First-principles data

| crystal | case | method | remark | log10 of the site-normalised net rate (s⁻¹) at 150 °C, parallel reactions not considered | log10 of the site-normalised net rate (s⁻¹) at 250 °C, parallel reactions not considered | log10 of the site-normalised net rate (s⁻¹) at 350 °C, parallel reactions not considered |
|---|---|---|---|---|---|---|
| a-SiO₂ with a surface OH coverage of 4.1 per nm² | reaction O-H* + Ir(acac)3 → O-Ir(acac)2* + Hacac (Ir(acac)3 = tris(acetylacetonato)iridium) at a full inhibitor layer of (dimethylamino)trimethylsilane (bound by SiMe3(NMe2) + H* → SiC3H9* + C2H7N; 2.8 per nm²), less one molecule per cell,, lateral cell area 1.45 nm², under 10 Pa of gas | transition-state theory on rev-vdW-DF2//r2SCAN+rVV10 | not checked against measurements; from a constrained structure, not a true saddle; one patch of a glass that a learned potential made; the slab has a lower form; the top may be a constrained point on the way into the layer; with estimated vibrations | -23.6 | -20.0 | -17.5 |